First-principles data

crystal  system  theory  remark  result
F-43m InP with [Se_P] = 1.2×10²¹ cm⁻³ (6.25% of P sites)  periodic doping, neutral charge state, lattice vectors held at pristine r2SCAN+rVV10 values, SOC off  r²SCAN  the same calculation in HSE06 missed its lab check; the sampled k-points may miss some valleys  Fermi level above the valence band edge 2.079 eV; rise of the absorption edge 1.097 eV; optical effective mass of the electrons 0.301 m_e; unscreened plasma energy 2.37 eV
Nb-doped InGaZnO₄ (R3m, 11.1% of Ga sites substituted, 1.4×10²¹ cm⁻³)  Ga and Zn on separate crystal planes, periodically arranged neutral dopants, cell fixed to the undoped r2SCAN one, site point group m, spin-orbit interaction omitted  HSE06 on r2SCAN geometries  this method missed its lab check; another form is close in energy, and other methods may prefer it  Fermi level above the valence band edge 4.274 eV; rise of the absorption edge 1.285 eV; optical effective mass of the electrons 0.462 m_e; unscreened plasma energy 2.02 eV
Sn-doped InGaZnO₄ (R3m, 6.25% of Ga sites, 7.7×10²⁰ cm⁻³)  Ga/Zn layer-ordered crystal, periodic neutral dopants, pristine r2SCAN cell, no SOC  TASK on r2SCAN geometries  the same calculation in HSE06 missed its lab check  Fermi level above the valence band edge 3.399 eV; rise of the absorption edge 0.731 eV; optical effective mass of the electrons 0.402 m_e; unscreened plasma energy 1.62 eV
InP (F-43m) with Si on 1.56% of the In sites (3.1×10²⁰ cm⁻³)  periodic array of neutral dopants, at the undoped r2SCAN+rVV10 lattice, no spin-orbit coupling  TASK on r2SCAN geometries  the same calculation in HSE06 missed its lab check; the band is ill-defined at some k-points; the Fermi level is uncertain; the sampled k-points may miss some valleys  Fermi level above the valence band edge 2.425 eV; rise of the absorption edge 0.682 eV
SnO2 (P42/mnm) with P on 4.17% of the Sn sites (1.1×10²¹ cm⁻³)  periodic array of neutral dopants, at the undoped r2SCAN lattice, no spin-orbit coupling  HSE06 on r2SCAN geometries  this method missed its lab check  Fermi level above the valence band edge 3.772 eV; rise of the absorption edge 1.137 eV; optical effective mass of the electrons 0.375 m_e; unscreened plasma energy 2.06 eV
H-doped β-Ga₂O₃ (C2/m, 2.78% of O sites substituted, 1.6×10²¹ cm⁻³)  charge-neutral periodic doping, site bonded to 3 gallium atoms (1 tetrahedral), cell fixed to the undoped r2SCAN lattice, dopant site symmetry m, no spin-orbit interaction  TASK on r2SCAN geometries  the same calculation in HSE06 missed its lab check; another form is close in energy, and other methods may prefer it; the Fermi level is uncertain  Fermi level above the valence band edge 5.198 eV; rise of the absorption edge 1.155 eV
P-4m2 Si₃Ge with 1.56% of the Ge atoms replaced by P (1.9×10²⁰ cm⁻³)  ordered alloy, periodically repeated neutral dopants, lattice constants fixed at the undoped r2SCAN values, no SOC  LAK on r2SCAN geometries  the same calculation in HSE06 missed its lab check; the sampled k-points may miss some valleys  Fermi level above the valence band edge 1.108 eV; optical effective mass of the electrons 0.451 m_e; unscreened plasma energy 0.759 eV
In₂O₃ (space group Ia-3) with 6.25% of the In atoms replaced by Hf (1.9×10²¹ cm⁻³)  neutral impurity under periodic boundary conditions, site surrounded by 6 O, site-symmetry group 2, cell held at the undoped r2SCAN lattice, without spin-orbit coupling  TASK on r2SCAN geometries  the same calculation in HSE06 missed its lab check; another form is close in energy, and other methods may prefer it  Fermi level above the valence band edge 4.297 eV; rise of the absorption edge 1.662 eV; optical effective mass of the electrons 0.479 m_e; unscreened plasma energy 2.34 eV